DFT results

## Na2TaBiS6 (R-3)
PBEsol results
E_f: -0.57 eV/atom